We ran r²SCAN on monoclinic Mg2IrO4 [C2/m] and found that its net spin moment is 0.00 μB/atom.
We ran r2SCAN+U+rVV10 on tetragonal Zn2CoF6 [P4_2/mnm] (remark: the magnetic order is undecided) and found that its net spin moment is 0.00 μB/atom.
We ran r2SCAN+rVV10 on monoclinic BiCuTiO4 [Cc] and found that its net spin moment is 0.00 μB/atom.
When triclinic Au2IrWSe6 [P1] is calculated with r2SCAN+rVV10, the net spin moment is 0.00 μB/atom.
We ran r2SCAN+rVV10 on triclinic HfSnMoTe6 [P-1] (remark: the magnetic order is undecided) and found that its net spin moment is 0.02 μB/atom.
When trigonal Al2C [P-3m1] is calculated with r²SCAN, the net spin moment is 0.00 μB/atom.
When rhombohedral As2O3 [R3m] is calculated with r2SCAN+U, the net spin moment is 0.00 μB/atom.
When tetragonal Ba4CaGe [P4/nmm] is calculated with r²SCAN, the net spin moment is 0.01 μB/atom.
When orthorhombic CuMnCrO4 [Imma] is calculated with r2SCAN+rVV10, the net spin moment is 0.00 μB/atom.
We ran r²SCAN on Nb4V3Mn11 [P4/mmm] and found that its net spin moment is 0.09 μB/atom.
When cubic Bi2Sn3Te3 [Pm-3m] is calculated with r2SCAN+rVV10, the net spin moment is 0.00 μB/atom.
We ran r2SCAN+rVV10 on Mg2CoSe3 [Pmmn] and found that its net spin moment is 0.00 μB/atom.